Ga3ZnIr4 [P4/mmm] by r2SCAN meta-GGA → ΔHf -0.46 eV atom⁻¹
GaRhLi2 [F-43m] by rev-vdW-DF2 → N(E) within ~0.2 eV of EF 0.334 states/eV per atom, mean Fermi speed 7.692 10⁵ m/s
Sn2Cu3Sb [P4/mmm] by DFT (PBEsol) → ΔHf 0.21 eV atom⁻¹
CuBS2 [P21], uniaxially strained by -0.75% along [001] by r2SCAN meta-GGA → hole effective mass (harmonic mean over directions) 1.371 m₀, strain energy per atom 0.383 meV/atom, uniaxial normal stress (compression negative) -0.950 GPa